First-principles data

Calculations on an O atom (of a hydroxyl; neighbours Ga at 1.84 Å (which has 4 O), Ga at 2.10 Å (5 O); H at 1.003 Å; 1.0 Å from the defect) at interstitial H (charge -1; as a hydroxyl; nearest metals Ga at 2.5 Å, Ga at 2.5 Å, Ga at 2.8 Å, Ga at 3.0 Å and Ga at 3.0 Å) in a-Ga₂O₃ with LAK on r2SCAN geometries (remark: such values missed their lab check; a learned potential made the glass; metals trap two of the electrons, and in HSE06 such forms are almost never as stable as charge +1; includes a lasting rearrangement of the glass) yield a ¹⁷O C_Q of 6.16 MHz and a quadrupolar asymmetry parameter ηQ of 0.63.

With HSE06 on r2SCAN geometries, we obtain for an O atom (bonded to 1 In, 1 Ga and 2 Zn; 3.44 Å from the defect) at an O vacancy (charge 0; the missing O was bonded to 2 In and 1 Zn; nearest metals In at 1.3 Å, In at 2.2 Å, Zn at 2.8 Å, Ga at 3.2 Å and In at 3.5 Å) in amorphous mixed oxide of indium, gallium and zinc in the atomic proportions 3:1:1 (remark: such values missed their lab check; a learned potential made the glass; includes a lasting rearrangement of the glass; the sign means little, as η is near 1) a ¹⁷O C_Q of 2.27 MHz.

With LAK on r2SCAN geometries, we obtain for an O atom (bonded to 1 In, 1 Ga and 2 Zn; 3.24 Å from the defect) at interstitial H (charge -1; as a hydroxyl; nearest metals Zn at 2.5 Å, Ga at 2.5 Å, In at 2.7 Å, Ga at 2.8 Å and Ga at 2.8 Å) in amorphous In-Ga-Zn oxide (In:Ga:Zn = 2:2:1) (remark: such values missed their lab check; a learned potential made the glass; metals trap two of the electrons, and in HSE06 such forms are almost never as stable as charge +1) a ¹⁷O C_Q of -1.88 MHz.

With LAK on r2SCAN geometries, we obtain for an O atom (bonded to 1 In and 2 Ga at 1.81 to 2.19 Å) in amorphous In-Ga oxide (In:Ga = 2:1) (defect-free, quenched sample 1) (remark: such values missed their lab check; a learned potential made the glass; the sign means little, as η is near 1) a ¹⁷O C_Q of -3.65 MHz.

With HSE06 on r2SCAN geometries, we obtain for an O atom (bonded to 1 In, 1 Ga and 1 Zn; 2.48 Å from the defect) at an O vacancy holding one H (charge -1; as H on metal; the missing O was bonded to 3 Ga; nearest metals Ga at 1.5 Å, Ga at 1.6 Å, Ga at 2.1 Å, Ga at 2.7 Å and Ga at 3.4 Å) in amorphous mixed oxide of indium, gallium and zinc in the atomic proportions 1:4:1 (remark: such values missed their lab check; a learned potential made the glass; metals trap two of the electrons, and in HSE06 such forms are almost never as stable as charge +1) a ¹⁷O C_Q of 5.08 MHz.

With r²SCAN, we obtain for an O atom (neighbours Zn at 2.09 Å (which has 4 O), In at 2.12 Å (5 O), Zn at 2.12 Å (4 O), In at 2.14 Å (6 O); 2.45 Å from the defect) at an O vacancy holding one H (charge +1; as H on metal; the missing O was bonded to 1 In and 2 Zn; nearest metals Zn at 1.9 Å, In at 2.0 Å, Zn at 2.0 Å, In at 3.2 Å and Zn at 3.3 Å) in a-In-Zn-O (cation ratio In:Zn = 1:2) (remark: such values missed their lab check; a learned potential made the glass) a ¹⁷O C_Q of 2.01 MHz and a quadrupolar asymmetry parameter ηQ of 0.81.

Calculations on an O atom (bonded to 4 In; 2.94 Å from the defect) at an O vacancy holding two H (charge +2; as one H on metal and a hydroxyl; the missing O was bonded to 3 In and 1 Zn; nearest metals Zn at 1.9 Å, In at 2.1 Å, In at 2.2 Å, In at 2.4 Å and In at 3.6 Å) in amorphous mixed oxide of indium, gallium and zinc in the atomic proportions 4:1:1 with LAK on r2SCAN geometries (remark: such values missed their lab check; a learned potential made the glass) yield a ¹⁷O C_Q of 1.80 MHz.

With LAK on r2SCAN geometries, we obtain for an O atom (bonded to 3 In and 1 Zn; 3.83 Å from the defect) at interstitial H (charge +1; as a hydroxyl; nearest metals In at 2.5 Å, In at 2.6 Å, In at 2.7 Å, In at 2.7 Å and In at 3.0 Å) in amorphous mixed oxide of indium, gallium and zinc in the atomic proportions 5:1:3 (remark: such values missed their lab check; a learned potential made the glass) a ¹⁷O C_Q of 3.33 MHz.

With HSE06 on r2SCAN geometries, we obtain for an O atom (bonded to 3 In and 1 Zn; 3.17 Å from the defect) at an O vacancy holding one H (charge -1; as H on metal; the missing O was bonded to 1 Ga and 3 Zn; nearest metals Zn at 1.8 Å, Zn at 1.9 Å, Zn at 2.0 Å, Ga at 3.0 Å and In at 3.3 Å) in amorphous InGaZnO4 (remark: such values missed their lab check; a learned potential made the glass; it may ionize in a larger cell; metals trap two of the electrons, and in HSE06 such forms are almost never as stable as charge +1) a ¹⁷O C_Q of -3.43 MHz.

Calculations on an O atom (bonded to 3 Ga at 1.82 to 1.96 Å) in a-In-Ga-O (cation ratio In:Ga = 1:2) (defect-free, quenched sample 2) with LAK on r2SCAN geometries (remark: such values missed their lab check; a learned potential made the glass) yield a ¹⁷O C_Q of 5.92 MHz.

With LAK on r2SCAN geometries, we obtain for an O atom (bonded to 2 In and 2 Zn; 3.12 Å from the defect) at an O vacancy holding one H (charge -1; as H on metal; the missing O was bonded to 1 In and 3 Zn; nearest metals Zn at 1.5 Å, Zn at 1.8 Å, In at 2.0 Å, Zn at 2.5 Å and Zn at 3.1 Å) in amorphous In-Zn oxide (In:Zn = 1:3) (remark: such values missed their lab check; a learned potential made the glass; it may ionize in a larger cell; metals trap two of the electrons, and in HSE06 such forms are almost never as stable as charge +1) a ¹⁷O C_Q of 1.76 MHz.

With LAK on r2SCAN geometries, we obtain for an O atom (bonded to 2 Ga and 1 Zn; 3.31 Å from the defect) at interstitial H (charge -1; as a hydroxyl; nearest metals Ga at 2.4 Å, Zn at 2.4 Å, Ga at 2.7 Å, Ga at 2.9 Å and Ga at 2.9 Å) in a-Ga-Zn-O (cation ratio Ga:Zn = 2:1) (remark: such values missed their lab check; a learned potential made the glass; metals trap two of the electrons, and in HSE06 such forms are almost never as stable as charge +1; includes a lasting rearrangement of the glass) a ¹⁷O C_Q of 5.36 MHz.

Calculations on an O atom (bonded to 3 In and 1 Ga; 3.36 Å from the defect) at an O vacancy (charge +2; the missing O was bonded to 2 In and 1 Ga; nearest metals In at 2.2 Å, In at 2.2 Å, Ga at 2.3 Å, Ga at 3.5 Å and Ga at 3.5 Å) in amorphous In-Ga oxide (In:Ga = 1:1) with r²SCAN (remark: such values missed their lab check; a learned potential made the glass) yield a ¹⁷O C_Q of 3.03 MHz and a quadrupolar asymmetry parameter ηQ of 0.71.

With r²SCAN, we obtain for an O atom (bonded to 3 Zn; 3.75 Å from the defect) at interstitial H (charge +1; as a hydroxyl; nearest metals Zn at 2.4 Å, Zn at 2.6 Å, Zn at 2.6 Å, Zn at 2.6 Å and Zn at 2.7 Å) in a-Ga-Zn-O (cation ratio Ga:Zn = 1:5) (remark: such values missed their lab check; a learned potential made the glass) a ¹⁷O C_Q of 5.00 MHz and a quadrupolar asymmetry parameter ηQ of 0.55.

With r²SCAN, we obtain for an O atom (bonded to 2 In, 1 Ga and 1 Zn; 3.49 Å from the defect) at interstitial H (charge -1; as H on metal; nearest metals In at 1.9 Å, In at 2.0 Å, Ga at 2.8 Å, Ga at 3.0 Å and In at 3.5 Å) in amorphous mixed oxide of indium, gallium and zinc in the atomic proportions 3:2:1 (remark: such values missed their lab check; a learned potential made the glass; the structure isn't a minimum in HSE06; usually not the lowest form at this charge) a ¹⁷O C_Q of 3.64 MHz and a quadrupolar asymmetry parameter ηQ of 0.11.

With LAK on r2SCAN geometries, we obtain for an O atom (bonded to 3 In and 1 Zn; 3.77 Å from the defect) at an O vacancy holding one H (charge -1; as H on metal; the missing O was bonded to 4 In; nearest metals In at 1.9 Å, In at 2.1 Å, In at 2.3 Å, In at 2.6 Å and Zn at 3.1 Å) in amorphous In-Zn oxide (In:Zn = 1:1) (remark: such values missed their lab check; a learned potential made the glass; it may ionize in a larger cell; metals trap two of the electrons, and in HSE06 such forms are almost never as stable as charge +1; the sign means little, as η is near 1) a ¹⁷O C_Q of 1.86 MHz.

With r²SCAN, we obtain for an O atom (of a hydroxyl; neighbours Ga at 1.91 Å (which has 4 O), Zn at 2.00 Å (4 O); H at 0.968 Å; 0.97 Å from the defect) at interstitial H (charge +1; as a hydroxyl; nearest metals Ga at 2.4 Å, Zn at 2.5 Å, Ga at 3.2 Å, In at 3.3 Å and In at 3.6 Å) in amorphous In-Ga-Zn oxide (In:Ga:Zn = 1:1:2) (remark: such values missed their lab check; a learned potential made the glass; the sign means little, as η is near 1) a ¹⁷O C_Q of 6.51 MHz and a quadrupolar asymmetry parameter ηQ of 0.97.

With r²SCAN, we obtain for an O atom (bonded to 1 In and 3 Ga at 1.84 to 2.52 Å) in amorphous In-Ga-Zn oxide (In:Ga:Zn = 1:2:1) (defect-free, quenched sample 2) (remark: such values missed their lab check; a learned potential made the glass) a ¹⁷O C_Q of 4.02 MHz and a quadrupolar asymmetry parameter ηQ of 0.88.

Calculations on an O atom (bonded to 1 Ga and 2 Zn at 1.80 to 1.96 Å) in amorphous In-Ga-Zn oxide (In:Ga:Zn = 1:1:4) (defect-free, quenched sample 3) with r2SCAN with semicore states (remark: such values missed their lab check; a learned potential made the glass) yield a ¹⁷O C_Q of 5.09 MHz.

Calculations on an O atom (bonded to 3 In and 1 Zn at 2.05 to 2.16 Å) in amorphous mixed oxide of indium, gallium and zinc in the atomic proportions 3:1:2 (defect-free, quenched sample 3) with LAK on r2SCAN geometries (remark: such values missed their lab check; a learned potential made the glass) yield a ¹⁷O C_Q of 2.46 MHz.

With LAK on r2SCAN geometries, we obtain for an O atom (bonded to 1 In and 3 Zn; 2.68 Å from the defect) at an O vacancy holding two H (charge 0; as two H on metals; the missing O was bonded to 1 In, 1 Ga and 2 Zn; nearest metals Ga at 1.8 Å, Zn at 1.8 Å, Zn at 2.5 Å, In at 2.9 Å and Zn at 3.5 Å) in amorphous In-Ga-Zn oxide (In:Ga:Zn = 1:3:6) (remark: such values missed their lab check; a learned potential made the glass; includes a lasting rearrangement of the glass) a ¹⁷O C_Q of 1.80 MHz.

Calculations on an O atom (bonded to 3 Ga; 3.42 Å from the defect) at an O vacancy holding two H (charge +2; as one H on metal and a hydroxyl; the missing O was bonded to 2 Ga and 2 Zn; nearest metals Ga at 1.8 Å, Zn at 2.2 Å, Ga at 2.3 Å, Zn at 2.5 Å and Ga at 3.2 Å) in a-Ga-Zn-O (cation ratio Ga:Zn = 5:1) with r²SCAN (remark: such values missed their lab check; a learned potential made the glass) yield a ¹⁷O C_Q of 6.07 MHz and a quadrupolar asymmetry parameter ηQ of 0.57.

With LAK on r2SCAN geometries, we obtain for an O atom (bonded to 2 Ga and 2 Zn at 1.89 to 2.19 Å) in amorphous mixed oxide of indium, gallium and zinc in the atomic proportions 1:3:2 (defect-free, quenched sample 5) (remark: such values missed their lab check; a learned potential made the glass; the sign means little, as η is near 1) a ¹⁷O C_Q of -1.59 MHz.

Calculations on an O atom (bonded to 1 Ga and 2 Zn; 3.50 Å from the defect) at an O vacancy (charge +2; the missing O was bonded to 1 Ga and 3 Zn; nearest metals Ga at 2.1 Å, Zn at 2.2 Å, Zn at 2.2 Å, Zn at 2.2 Å and Ga at 3.0 Å) in a-Ga-Zn-O (cation ratio Ga:Zn = 1:1) with LAK on r2SCAN geometries (remark: such values missed their lab check; a learned potential made the glass; includes a lasting rearrangement of the glass; the sign means little, as η is near 1) yield a ¹⁷O C_Q of 5.18 MHz.

With LAK on r2SCAN geometries, we obtain for an O atom (bonded to 3 In; 3.86 Å from the defect) at an O vacancy holding one H (charge +1; as H on metal; the missing O was bonded to 3 In and 1 Zn; nearest metals In at 2.1 Å, In at 2.2 Å, Zn at 2.4 Å, In at 2.8 Å and In at 3.4 Å) in amorphous In-Ga-Zn oxide (In:Ga:Zn = 10:1:1) (remark: such values missed their lab check; a learned potential made the glass; the sign means little, as η is near 1) a ¹⁷O C_Q of -4.26 MHz.

With HSE06 on r2SCAN geometries, we obtain for an O atom (bonded to 3 In and 1 Ga; 3.04 Å from the defect) at interstitial H (charge -1; as a hydroxyl; nearest metals In at 2.3 Å, In at 2.5 Å, Zn at 2.5 Å, In at 2.6 Å and In at 2.8 Å) in amorphous mixed oxide of indium, gallium and zinc in the atomic proportions 4:2:3 (remark: such values missed their lab check; a learned potential made the glass; metals trap two of the electrons, and in HSE06 such forms are almost never as stable as charge +1) a ¹⁷O C_Q of -1.87 MHz.

With HSE06 on r2SCAN geometries, we obtain for an O atom (bonded to 3 In and 1 Zn; 3.33 Å from the defect) at an O vacancy holding two H (charge 0; as two H on metals; the missing O was bonded to 2 In, 1 Ga and 1 Zn; nearest metals Zn at 1.9 Å, In at 2.2 Å, Ga at 2.3 Å, In at 2.6 Å and Zn at 3.1 Å) in amorphous mixed oxide of indium, gallium and zinc in the atomic proportions 2:1:2 (remark: such values missed their lab check; a learned potential made the glass; includes a lasting rearrangement of the glass; the sign means little, as η is near 1) a ¹⁷O C_Q of -2.05 MHz.

With HSE06 on r2SCAN geometries, we obtain for an O atom (of a hydroxyl; neighbours Zn at 2.03 Å (which has 4 O), In at 2.21 Å (5 O), In at 2.38 Å (7 O); H at 0.969 Å; 0.97 Å from the defect) at an O vacancy holding two H (charge +2; as one H on metal and a hydroxyl; the missing O was bonded to 3 In and 1 Zn; nearest metals Zn at 1.8 Å, In at 2.1 Å, In at 2.4 Å, In at 2.4 Å and Ga at 3.8 Å) in amorphous mixed oxide of indium, gallium and zinc in the atomic proportions 2:1:1 (remark: such values missed their lab check; a learned potential made the glass) a ¹⁷O C_Q of -6.65 MHz and a quadrupolar asymmetry parameter ηQ of 0.43.